{"formula": "Y₅ZrN₆", "sg": "C2/m", "case": "(010) surface, 5.1 Å film", "xc": "DFT-PBEsol", "density of electronic states g(E) within roughly 0.2 eV on either side of the Fermi level [states/eV per atom]": 0.254}
{"formula": "Fe₂PtPdNi₂", "sg": "P4/mmm", "case": "(101) surface, 10.2 Å film", "xc": "DFT (LDA)", "density of electronic states g(E) within roughly 0.2 eV on either side of the Fermi level [states/eV per atom]": 1.123, "degree of spin polarisation around E_F [%]": -65.66, "highest spin moment of any atom [μB]": 3.071}
{"formula": "VNi₅", "sg": "Cmmm", "case": "(100) surface, 5.2 Å film", "xc": "hybrid DFT (HSE06)", "density of electronic states g(E) within roughly 0.2 eV on either side of the Fermi level [states/eV per atom]": 0.664}
{"formula": "CeCu₂Si₂", "sg": "I4/mmm", "case": "(100) surface, 4.0 Å film", "xc": "DFT (LDA)", "density of electronic states g(E) within roughly 0.2 eV on either side of the Fermi level [states/eV per atom]": 3.504}
{"formula": "Y₅AuTe₄", "sg": "I4/m", "xc": "HSEsol", "density of electronic states g(E) within roughly 0.2 eV on either side of the Fermi level [states/eV per atom]": 0.256}
{"formula": "Mn₂Rh₃Ge", "case": "(010)-oriented film, about 13 Å thick (on the ordered crystal's own axes), with Cr for the outermost Mn", "xc": "hybrid DFT (HSE06)", "density of electronic states g(E) within roughly 0.2 eV on either side of the Fermi level [states/eV per atom]": 0.286, "degree of spin polarisation around E_F [%]": 16.98, "highest spin moment of any atom [μB]": 4.198}
{"formula": "Hf5C4N", "sg": "I4/m", "xc": "r2SCAN+SOC", "density of electronic states g(E) within roughly 0.2 eV on either side of the Fermi level [states/eV per atom]": 0.138}
{"formula": "Ti2Al", "sg": "Pnma", "case": "(100) surface, 10.2 Å film", "xc": "HSEsol", "density of electronic states g(E) within roughly 0.2 eV on either side of the Fermi level [states/eV per atom]": 0.549}
{"formula": "Zr₆C₂N", "sg": "P4₂/mnm", "case": "(110) surface, 7.7 Å film", "xc": "hybrid DFT (HSE06)", "density of electronic states g(E) within roughly 0.2 eV on either side of the Fermi level [states/eV per atom]": 0.638}
{"formula": "Sc₂ZrO", "sg": "Cmmm", "case": "(100) surface, 7.2 Å film", "xc": "r2SCAN+D3(BJ)-ATM", "density of electronic states g(E) within roughly 0.2 eV on either side of the Fermi level [states/eV per atom]": 0.917}
{"formula": "CaVGe₃", "sg": "P6₃/mmc", "case": "(101̄0) surface, 10.6 Å film", "xc": "HISS", "density of electronic states g(E) within roughly 0.2 eV on either side of the Fermi level [states/eV per atom]": 0.190}
{"formula": "Y₃C₂", "case": "(112̄0)-oriented film, about 7 Å thick", "xc": "SG4", "density of electronic states g(E) within roughly 0.2 eV on either side of the Fermi level [states/eV per atom]": 0.408}
{"formula": "NbWB", "sg": "Cmcm", "xc": "r2SCAN+SOC", "density of electronic states g(E) within roughly 0.2 eV on either side of the Fermi level [states/eV per atom]": 0.291}
{"formula": "MnPtCuAl", "case": "(110)-oriented film, about 11 Å thick", "xc": "hybrid DFT (HSE06)", "density of electronic states g(E) within roughly 0.2 eV on either side of the Fermi level [states/eV per atom]": 0.326, "degree of spin polarisation around E_F [%]": -11.74, "highest spin moment of any atom [μB]": 4.421}
{"formula": "TaCoNiAl", "sg": "F4̄3m", "xc": "DFT (LDA)", "density of electronic states g(E) within roughly 0.2 eV on either side of the Fermi level [states/eV per atom]": 0.991, "⟨v_F⟩ [10⁵ m/s]": 2.211}
{"formula": "Mo₅Pt₄", "sg": "I4/mmm", "case": "(110) surface, 11.8 Å film", "xc": "DFT (r2SCAN)", "density of electronic states g(E) within roughly 0.2 eV on either side of the Fermi level [states/eV per atom]": 0.994}